DFT results

At the HSE06-D3(BJ)//r2SCAN+rVV10 with a CCSD(T) cluster correction level, the etch step (*Si)2(*SiCl)Si• + CF4(g) → (*Si)2(*SiCl)SiF + CF3(g) (the dangling bond taking F from CF4) on (2×1) Si(100) with one chlorine atom chemisorbed on each atom of the surface dimers (cell area 1.18 nm²) (remark: not checked against measurements) shows an energy of adsorption before reaction (negative = favourable) of -0.12 eV, a ΔE (separated reactants → separated products) of -0.15 eV, a relative energy of the adsorbed product state (separated reactants = 0) of -0.28 eV and a desorption energy E_des of the volatile product of 0.13 eV.
According to RPBE//r2SCAN+rVV10, the reaction O-SiMe3* + HfCl4 → O-HfCl3* + SiMe3Cl (inhibitor's displacement; following O-H* + SiMe3(NMe2) → O-SiMe3* + HNMe2; the grafted Si is bonded to one O of the surface) on low-cristobalite SiO₂(101) with 4.9 single silanol groups per square nanometre (1.63 nm² supercell) (remark: not checked against measurements) has a ΔE_ads before reaction (negative if bound) of 0.15 eV, a ΔE_rxn from the separated reactants to the separated products of 0.01 eV, an energy of reaction from isolated reactants to isolated products, at the best site identified of -0.03 eV, an energy change from separated reactants to products still adsorbed on the surface of 0.80 eV and a desorption energy of the gas-phase product of -0.79 eV.
At the rev-vdW-DF2//r2SCAN+rVV10 level, the etch step H2O2(g) → H2O (near the surface, with no covalent bond to it) + O (on the site's own Ge and its neighbour Si), with the surface's Ge-Si (the named bond) parted (the first reaction of H2O2 near the Ge-Si dimer bond of (*Si)2(*SiH)GeH) on Si₀.₅Ge₀.₅(100)-(2×1) slab with every dimer atom bonded to a single H (site with one Si atom initially bonded to one H (1.49 Å) and three Ge (2.38, 2.39, 2.44 Å), 1.22 nm² surface cell) (remark: not checked against measurements; one random arrangement of the alloy) shows an adsorption energy of the reactant in the initial state, negative when bound of -0.22 eV and a ΔE from the separated reactants to the product of -4.46 eV.
According to HSE06-D3(BJ)//r2SCAN+rVV10 with a CCSD(T) cluster correction, the reaction GeH4(g) + Cl* → H* + GeH3Cl(g) (exchange with a surface group; the two bonds swap partners) at a surface Ge atom on Ge(111) surface covered with adsorbed chlorine (1.25 nm² supercell) (remark: not checked against measurements) has a ΔE_ads before reaction (negative if bound) of -0.18 eV, a ΔE_rxn from the separated reactants to the separated products of 0.01 eV, an energy change from separated reactants to products still adsorbed on the surface of -0.31 eV and a desorption energy of the gas-phase product of 0.32 eV.
According to RPBE//r2SCAN+rVV10, the etch step SF6(g) → 3 F (each on 1 Hf) + SF3 (near the surface, with no covalent bond to it), where the SF3 is held as a cation (SF6 breaking its S-F bond) on uncovered monoclinic HfO₂ (1̄11) (1.31 nm² supercell) (remark: not checked against measurements) has an adsorption energy of the reactant in the initial state, negative when bound of 0.32 eV.